Simulation summary

[r2SCAN] RhScSi2 (space group No. 62): G = 94 GPa, elastic modulus = 233 GPa
[r2SCAN] AlLiSi (space group No. 216): G = 61 GPa, elastic modulus = 141 GPa
[r2SCAN] La2SnTe (space group No. 15): G = 28 GPa, elastic modulus = 71 GPa
[r2SCAN+D4] Bi4SeTe2 (space group No. 166): G = 18 GPa, elastic modulus = 46 GPa
[r2SCAN+U+rVV10] CaMo2O4 (space group No. 227): G = 22 GPa, elastic modulus = 63 GPa
[r2SCAN] As2BaO12W2 (space group No. 14): G = 35 GPa, elastic modulus = 88 GPa
[r2SCAN+rVV10] half-Heusler NiSbSc (space group No. 216): G = 76 GPa, elastic modulus = 188 GPa
[r2SCAN+rVV10] MgPd2Pt5 (space group No. 139): G = 83 GPa, elastic modulus = 222 GPa
[r2SCAN] CoNb3Se6 (space group P6322): G = 53 GPa, elastic modulus = 129 GPa
[r2SCAN] AgKNa2O2 (space group No. 58): G = 20 GPa, elastic modulus = 50 GPa
[PBEsol] tetragonal GeS2 (space group No. 122): G = 14 GPa, elastic modulus = 34 GPa [experiment: GeS2 (amorphous): shear modulus 6.06 GPa (glass, listed for glass transition range), Young's modulus 20 GPa]
[r2SCAN+rVV10] Bi2ZnZr6 (space group No. 189): G = 60 GPa, elastic modulus = 154 GPa
[r2SCAN] GePtS (space group No. 29): G = 86 GPa, elastic modulus = 217 GPa
[r2SCAN] Mg6MnS8 (space group Fm-3m): G = 48 GPa, elastic modulus = 117 GPa
[r2SCAN+rVV10] BiO2Zr2 (space group No. 139): G = 74 GPa, elastic modulus = 191 GPa
[r2SCAN] GeMgNa2O4 (space group No. 7): G = 33 GPa, elastic modulus = 86 GPa
[r2SCAN] MnNb2O6 (space group Pbcn): G = 66 GPa, elastic modulus = 171 GPa
[r2SCAN] ZrTe4 (space group P4/mcc): G = 23 GPa, elastic modulus = 55 GPa
[r2SCAN+rVV10] AgBaFS (space group No. 129): G = 28 GPa, elastic modulus = 74 GPa
[r2SCAN] YPd2Al3 (space group P6/mmm): G = 72 GPa, elastic modulus = 181 GPa
[r2SCAN] Ba2O6TaTl (space group No. 225): G = 67 GPa, elastic modulus = 175 GPa
[r2SCAN] Sc2SiTe (space group No. 63): G = 39 GPa, elastic modulus = 92 GPa
[r2SCAN+rVV10] AsIPb2 (space group No. 166): G = 21 GPa, elastic modulus = 54 GPa
[r2SCAN] Bi2NiZr6 (space group No. 189): G = 60 GPa, elastic modulus = 154 GPa